DFT results

* ordered NiP₀.₅As₀.₅ (space group C2/m), point defect As_P⁰, 32-atom simulation cell: r2SCAN density of electronic states g(E) within roughly 0.4 eV on either side of the Fermi level 0.442 states/eV per atom
* Na₂H (space group P3̄m1): LDA density of electronic states g(E) within roughly 0.4 eV on either side of the Fermi level 0.193 states/eV per atom
* Si₅C₃Ge₂ (space group Imm2), point defect Ga_Si (site 3 of 3), 20% Ga-doped: MS2 (remark: doubtful) density of electronic states g(E) within roughly 0.4 eV on either side of the Fermi level 0.071 states/eV per atom
* Pt2STe2Se (space group P3m1), I substituting for S, 1 in 4: PBE+D3(BJ) density of electronic states g(E) within roughly 0.4 eV on either side of the Fermi level 0.353 states/eV per atom